Calculated properties

compound, case, theory, remark, Bader atomic charge q(C) in the electronic ground state [e], "Bader charge on core-ionised C, counting the hole's positive charge [e]", gain in QTAIM electron population of the adsorbate due to the core hole (exaggerates the charge transfer)
α-cristobalite SiO2(101) with 4.9 single silanols per nm², "C atom (in C4H9AlO; bonded to 3 H and C; one of 2 alike) of the adsorbed product of the step O-AlMe(OiPr)* + H → O-AlMe(OCMe2)* + H2 (earlier: AlMe2(OiPr) monomer binds at O-H and loses Me as CH4), coverage 0.61 per nm²", r2SCAN on r2SCAN+rVV10 geometries, the product may have lower forms, 0.01, -1.12, 0.06